Simulation summary

Within r²SCAN, aluminum at the Σ27 (115)[1-10] symmetric tilt boundary in face-centered cubic copper (Cu substitutional site, 0.3 Å off the boundary plane, 1 solute/1.00 nm²) (remark: this method missed its lab check) is found to have a segregation energy from a substitutional site in bulk Cu (negative if bound) of 0.01 eV.